First-principles data

We ran DFT (r2SCAN) on Hf2ZrFeIr2Al3 [Cm, no. 8] and found that its Bader partial charge averaged over Hf sites is 1.64 e, its Bader partial charge averaged over Zr sites is 1.60 e, its Bader partial charge averaged over Fe sites is -2.79 e, its Bader partial charge averaged over Ir sites is -2.99 e and its Bader partial charge averaged over Al sites is 1.30 e.

We ran r2SCAN+U on Ni2V2O7 (nickel pyrovanadate) [C2/m, no. 12] and found that its Bader partial charge averaged over Ni sites is 1.42 e, its Bader partial charge averaged over V sites is 2.34 e and its Bader partial charge averaged over O sites is -1.07 e.